We ran r2SCAN on amorphous Hf82Si13Y5 oxide (remark: a learned potential made the glass) and found that its static dielectric constant is 17.5.

We ran r2SCAN on amorphous Si42N31C27 at 2.677 g/cm³ (remark: a learned potential made the glass) and found that its static dielectric constant is 10.4.